Simulation summary

hexagonal MnIr3 [P6_3/mmc, #194] was studied in r2SCAN, where its mean energy of a set of vacancies equals 1.83 eV.

Within r2SCAN, hexagonal Lu2ReIr3 [P6_3/mmc, #194] is found to have a mean energy of a set of vacancies of 2.28 eV.

Within r2SCAN, NiRh2 [Immm] is found to have a mean energy of a set of vacancies of 1.69 eV.

Within r2SCAN, BaMg3Pb9 [C2/m] is found to have a mean energy of a set of vacancies of 0.35 eV.

Within r2SCAN, tetragonal Zr2Ge [I4/mcm, #140] is found to have a mean energy of a set of vacancies of 3.17 eV.

Within r2SCAN, orthorhombic Y3NiSi3 [Imm2, #44] is found to have a mean energy of a set of vacancies of 1.60 eV.

cubic Fe9Co7 [Pm-3m, #221] was studied in r2SCAN, where its mean energy of a set of vacancies equals 1.75 eV.

monoclinic TiGeSi [C2/c, #15] was studied in r2SCAN, where its mean energy of a set of vacancies equals 1.96 eV.

Within r2SCAN, orthorhombic BaAg3In3 [Pmmn, #59] is found to have a mean energy of a set of vacancies of 0.95 eV.

rhombohedral Ni4Cu3 [R-3m, #166] was studied in r2SCAN, where its mean energy of a set of vacancies equals 1.36 eV.

tetragonal Hf5MnSb2 [I4/mcm, #140] was studied in r2SCAN, where its mean energy of a set of vacancies equals 1.18 eV.

tetragonal NdCo9Si4 [I4/mcm, #140] was studied in r2SCAN, where its mean energy of a set of vacancies equals 1.45 eV.

WMo [Cmmm] was studied in r2SCAN, where its mean energy of a set of vacancies equals 3.39 eV.

tetragonal La4Ir [I4_1/amd, #141] was studied in r2SCAN, where its mean energy of a set of vacancies equals 1.67 eV.

cubic Ir2MnGa [Fm-3m, #225] was studied in r2SCAN, where its mean energy of a set of vacancies equals 1.12 eV.

Within r2SCAN, hexagonal Ru3Rh [P6_3/mmc, #194] is found to have a mean energy of a set of vacancies of 2.36 eV.

Within r2SCAN, cubic LiMg2Zn [Fm-3m, #225] is found to have a mean energy of a set of vacancies of 0.60 eV.

cubic TaMn [Pm-3m, #221] was studied in r2SCAN, where its mean energy of a set of vacancies equals 2.44 eV.

sigma-Nb2Pt was studied in r2SCAN, where its mean energy of a set of vacancies equals 2.06 eV.

rhombohedral Rh4GaSi3 [R3, #146] was studied in r2SCAN, where its mean energy of a set of vacancies equals 0.98 eV.

Within r2SCAN, monoclinic NbFe3Al2 [C2/m, #12] is found to have a mean energy of a set of vacancies of 1.02 eV.

Within r2SCAN, tetragonal SrPd2Al9 [I4_1/amd, #141] is found to have a mean energy of a set of vacancies of 0.39 eV.

Cr3Si-type Nb3Al was studied in r2SCAN, where its mean energy of a set of vacancies equals 2.13 eV.

orthorhombic YNiAl2 [Cmcm, #63] was studied in r2SCAN, where its mean energy of a set of vacancies equals 2.22 eV.

Rh [Fm-3m] was studied in r2SCAN, where its mean energy of a set of vacancies equals 1.78 eV.

Within r2SCAN, cubic Pd3In7 [Im-3m, #229] is found to have a mean energy of a set of vacancies of 1.24 eV.

Within r2SCAN, trigonal ZrRh3Zn2 [P-3m1, #164] is found to have a mean energy of a set of vacancies of 1.66 eV.

Within r2SCAN, cubic ordered V3Ge0.5Si0.5 [Pm-3, #200] is found to have a mean energy of a set of vacancies of 2.26 eV.

FePtSb4 [P2/m] was studied in r2SCAN, where its mean energy of a set of vacancies equals 2.15 eV.

Zr6PtSn [Pm-3] was studied in r2SCAN, where its mean energy of a set of vacancies equals 2.38 eV.

tetragonal YGa6 [P4/nbm, #125] was studied in r2SCAN, where its mean energy of a set of vacancies equals 0.47 eV.

orthorhombic MnNi5 [Cmmm, #65] was studied in r2SCAN, where its mean energy of a set of vacancies equals 1.80 eV.